Calculated properties

With PBEsol, we obtain for orthorhombic ordered Hf0.5Ti1.5Pt3 (Amm2) a density of states within about 0.4 eV of the Fermi level of 0.659 states/eV per atom and an energy of mixing from Hf2Pt3 and Ti2Pt3 in the I4/mmm structure of 9.013 meV/atom.
Calculations on rhombohedral Co9Y2Lu (R-3m) with PBEsol yield a density of states within about 0.4 eV of the Fermi level of 1.345 states/eV per atom, a spin polarisation near the Fermi level of -53.37 % and a largest spin moment on one atom of 1.372 μB.